r2SCAN+rVV10 predicts that Ir(001) bonded to rock salt-type TiN(001) has an interface separation energy of 3.49 J/m^2, an interfacial work of adhesion (bounded above by 2γ of the metal) of 3.49 J/m^2, a contact angle θ of 91 ° and an interfacial distance of 2.12 Å.
r2SCAN+rVV10 predicts that C2/m Hf2Te(100) on P63/mmc Ti3Al(0001) has a work of separation per unit area of 2.68 J/m^2, a minimum distance across the interface d_min of 2.77 Å and a contact potential difference Φ(Hf2Te) − Φ(Ti3Al) of -0.29 eV.
r2SCAN+rVV10 predicts that C2/c Y2SiO5(11-1)/P6_3/m LaBr3(10-10) has a work of separation per unit area of 0.65 J/m^2, a minimum distance across the interface d_min of 2.14 Å and an interface dipole potential of -1.29 eV.
r2SCAN+rVV10 gives Fm-3m Ag(110) on Fm-3m Co2MnSn(110) a work of separation per unit area of 2.39 J/m^2, a minimum distance across the interface d_min of 2.59 Å and a contact potential difference Φ(Ag) − Φ(Co2MnSn) of -0.41 eV.
r2SCAN+rVV10 gives P4/mbm Ta3B2(100) on I4/mmm Bi2O2Se(103) (remark: this method failed a lab check: work of separation) a work of separation per unit area of 3.20 J/m^2.
r2SCAN+rVV10 gives C2/c Ba2ZnO3(001)/I4mm BaSrTi2O6(110) [perovskite (100)] a work of separation per unit area of 2.42 J/m^2, a minimum distance across the interface d_min of 1.83 Å and an interface dipole potential of -2.49 eV.
r2SCAN+rVV10 predicts that Fm-3m Cu(110)/P6_3/mmc Zr2N2S(10-10) (remark: this method failed a lab check: work of separation) has a work of separation per unit area of 1.52 J/m^2.
r2SCAN+rVV10 predicts that In(101) bonded to ζ-Fe2N-type V2C(110) has an interface separation energy of 2.72 J/m^2, an interfacial work of adhesion (bounded above by 2γ of the metal) of 1.03 J/m^2, a contact angle θ of 0 ° and an interfacial distance of 1.59 Å.
r2SCAN+rVV10 gives Cmcm TiSi2(021)/F-43m BN(110) (remark: this method failed a lab check: work of separation) a work of separation per unit area of 1.12 J/m^2.
r2SCAN+rVV10 gives R-3m Ba3V2O8(01-12)/R-3m Ba2NF(10-14) a work of separation per unit area of 0.68 J/m^2, a minimum distance across the interface d_min of 2.44 Å and an interface dipole potential of -0.21 eV.
r2SCAN+rVV10 gives Pm-3n Nb3Pt(111) on R-3m Bi2Se3(0001) (remark: this method failed a lab check: work of separation) a work of separation per unit area of 2.88 J/m^2.
r2SCAN+rVV10 gives I-4 Ni3P(110)/Pm-3m BaZrO3(100) (remark: this method failed a lab check: work of separation) a work of separation per unit area of 1.58 J/m^2.